SiH₂I₂(ads) → SiHI₂(ads) + H(ads) on C54 TiSi₂(111) (Si termination, CH₃CH(CH₃)O precoverage 4.4 nm⁻²), 1.36 nm² cell
functional: RPBE//rev-vdW-DF2
remark: the surface itself rearranges; the layer rearranges into a lower form than its reference; an adsorbed state may be short-lived; the layer has a lower arrangement that the search missed; counts from the reactant's rearranged layer; the top may be too high, as its layer is in a higher form than the reactant's; the search may have missed a lower arrangement of the layer; the reactant is unbound in this method, so this means little
activation barrier from the adsorbed reactant: 3.55 eV

the reaction H2* → 2 H* on Al-terminated RuAl(100) precovered with 5.6 Cl per nm², 1.07 nm² cell
functional: r2SCAN+rVV10//rev-vdW-DF2
remark: the same calculation in rev-vdW-DF2 missed its lab check on clean surfaces' barriers; the search may have missed a lower arrangement of the layer
activation barrier from the adsorbed reactant: 1.06 eV
reverse activation barrier from the separately adsorbed products: 1.78 eV
energy of the transition state relative to the gas-phase reactant: 0.79 eV
energy of the transition state less that on the clean surface, both relative to the gas: -0.01 eV

the reaction (CH3)3CNH2* → CH3C(CH2)(CH3)NH2* + H* on Ir(111) precovered with 2.9 CH2CHCH2 per nm², 1.03 nm² cell
functional: rev-vdW-DF2
remark: this method missed its lab check on clean surfaces' barriers
activation barrier from the adsorbed reactant: 0.73 eV
energy of the transition state less that on the clean surface, both relative to the gas: 0.53 eV

the reaction Ni(CH2CHCH2)(Cp)* → Ni(Cp)* + CH2CHCH2* on Ni/Si-terminated NiSi(111) precovered with 1.7 CH2CHCH2 per nm², 1.16 nm² cell
functional: optB88-vdW//rev-vdW-DF2
remark: the same calculation in rev-vdW-DF2 missed its lab check on clean surfaces' barriers; only an estimate, as no saddle converged
activation barrier from the adsorbed reactant: 0.40 eV
energy of the transition state relative to the gas-phase reactant: -1.61 eV

bond cleavage in CH₃OH* to yield CH₂OH* and H* on Rh(111) with an acetylacetonate adlayer of 1.3 ligands nm⁻², 1.57 nm² cell, acac: acetylacetonate
functional: rev-vdW-DF2
remark: this method missed its lab check on clean surfaces' barriers
activation barrier from the adsorbed reactant: 0.64 eV
reverse activation barrier from the separately adsorbed products: 0.61 eV

dissociation of adsorbed (CH₃)₂NNH₂ into adsorbed CH₃N(CH₂)NH₂ and H on Ru(0001) with 1.9 preadsorbed Cp ligands per nm², 1.59 nm² cell
functional: optB88-vdW//rev-vdW-DF2
remark: the same calculation in rev-vdW-DF2 missed its lab check on clean surfaces' barriers
activation barrier from the adsorbed reactant: 0.76 eV

decomposition of chemisorbed or physisorbed SiClCH₃ to surface-bound SiCH₃ and Cl on Co/Si-terminated CoSi₂(110)
functional: rev-vdW-DF2
remark: this method missed its lab check
activation barrier from the adsorbed reactant: 0.23 eV

Si₂Cl₆* scission to SiCl₂SiCl₃* + Cl* on Si-terminated IrSi (011) (axis convention b < a < c) precovered by 19.1 Ir nm⁻², 1.57 nm² cell
functional: RPBE//rev-vdW-DF2
remark: the surface itself rearranges; the saddle is mainly another motion than the bond's breaking; the reactant is unbound in this method, so this means little
activation barrier from the adsorbed reactant: 0.36 eV

splitting of adsorbed SiH₃Br into adsorbed SiH₂Br and one hydrogen adatom on the silicon-terminated (210) face of HfSi (axis lengths b < c < a)
functional: r2SCAN+rVV10//rev-vdW-DF2
remark: the same calculation in rev-vdW-DF2 missed its lab check; it probably has a faster way to split
activation barrier from the adsorbed reactant: 0.40 eV
energy of the transition state relative to the gas-phase reactant: -1.44 eV

CH₃CH₂OH* → CH₂CH₂OH* + H* on EtCp-precovered Mo(110) (2.3 EtCp/nm²), 1.75 nm² cell
functional: r2SCAN+rVV10//rev-vdW-DF2
remark: the same calculation in rev-vdW-DF2 missed its lab check on clean surfaces' barriers
activation barrier from the adsorbed reactant: 0.72 eV
reverse activation barrier from the separately adsorbed products: 1.17 eV
energy of the transition state relative to the gas-phase reactant: 0.16 eV

CH₃CH₂CH₂N(CH₃)CH₃* → CH₃CHCH₂N(CH₃)CH₃* + H* on the Al-terminated Ni₂Al₃(101̄1) surface
functional: optB88-vdW//rev-vdW-DF2
remark: the same calculation in rev-vdW-DF2 missed its lab check
activation barrier from the adsorbed reactant: 1.01 eV
energy of the transition state relative to the gas-phase reactant: -0.20 eV

AlH(CH₃)₂* → Al(CH₃)₂* + H* on Cl-precovered Al/Ni-terminated NiAl(110) (7.5 Cl/nm²), 0.94 nm² cell
functional: RPBE//rev-vdW-DF2
remark: the layer rearranges into a higher form than its reference, and a lower one may exist; the saddle has no imaginary mode on a rigid slab; the saddle is mainly another motion than the bond's breaking
activation barrier from the adsorbed reactant: 0.14 eV
reverse activation barrier from the separately adsorbed products: 0.32 eV